N$_3$TaTh in R$\bar{3}$c
functional: r²SCAN
ρ: 11.54 g/cc
ΔE vs. competing phases: 28 meV/atom
cohesive energy (E$_{coh}$): 7.34 eV per atom